Calculated properties

Task: estimate the DFT-r2SCAN result for A15 V3Si [Pm-3n] (remark: the magnetic order is undecided).
Answer: maximum local moment m_max 0.18 μB, saturation magnetisation μ_0M_s 0.17 T, magnitude of the spin polarisation P at the Fermi energy 32 % and magnetic energy difference ΔE = E_other − EFM (lowest-energy other order) 4 meV per magnetic atom

Task: estimate the DFT-r2SCAN result for Fe4 K1 P4 Sr1 [Cmmm, #65].
Answer: maximum local moment m_max 2.52 μB, saturation magnetisation μ_0M_s 0.00 T, magnitude of the spin polarisation P at the Fermi energy 0.0 % and magnetic energy difference ΔE = E_other − EFM (lowest-energy other order) -165 meV per magnetic atom

Q: What does DFT-r2SCAN give for Hf1 Sc1 Si2 V2 [I4mm, #107]?
A: The maximum local moment m_max is 0.91 μB, the saturation magnetisation μ_0M_s is 0.00 T, the magnitude of the spin polarisation P at the Fermi energy is 0.0 % and the magnetic energy difference ΔE = E_other − EFM (lowest-energy other order) is -17 meV per magnetic atom.

Task: estimate the DFT-r2SCAN result for Lu1 Mg3 [P4/nmm, #129] (remark: the magnetic order is undecided).
Answer: maximum local moment m_max 0.16 μB, saturation magnetisation μ_0M_s 0.03 T, magnitude of the spin polarisation P at the Fermi energy 14 % and magnetic energy difference ΔE = E_other − EFM (lowest-energy other order) 10 meV per magnetic atom

Q: What does DFT-r2SCAN give for CoPt4CuAl2 [P4/mmm]?
A: The maximum local moment m_max is 2.13 μB, the saturation magnetisation μ_0M_s is 0.00 T, the magnitude of the spin polarisation P at the Fermi energy is 0.0 % and the magnetic energy difference ΔE = E_other − EFM (lowest-energy other order) is -22 meV per magnetic atom.

Q: What does DFT-r2SCAN give for Chevrel-phase TlMo6S8 (remark: the magnetic order is undecided)?
A: The maximum local moment m_max is 0.10 μB, the saturation magnetisation μ_0M_s is 0.05 T, the magnitude of the spin polarisation P at the Fermi energy is 20 % and the magnetic energy difference ΔE = E_other − EFM (lowest-energy other order) is 0.0 meV per magnetic atom.

Q: What does DFT-r2SCAN give for Ni1 Pu1 Si3 [P2/m, #10]?
A: The maximum local moment m_max is 4.70 μB, the saturation magnetisation μ_0M_s is 0.00 T, the magnitude of the spin polarisation P at the Fermi energy is 0.0 % and the magnetic energy difference ΔE = E_other − EFM (lowest-energy other order) is -52.6 meV per magnetic atom.

When Co2ZrSn (Fm-3m) is measured, the saturation moment per atom is 0.453 μB (Heusler).
Q: What does DFT-PBE give for Heusler Co2ZrSn [Fm-3m]?
A: The maximum local moment m_max is 1.10 μB, the saturation magnetisation μ_0M_s is 0.37 T, the magnitude of the spin polarisation P at the Fermi energy is 100 % and the magnetic energy difference ΔE = E_other − EFM (lowest-energy other order) is 81 meV per magnetic atom.

Task: estimate the r²SCAN+rVV10 result for Br2 Cr1 I1 [C2/m, #12] (remark: the magnetic order is undecided).
Answer: maximum local moment m_max 2.88 μB, saturation magnetisation μ_0M_s 0.30 T and magnetic energy difference ΔE = E_other − EFM (lowest-energy other order) 0.0 meV per magnetic atom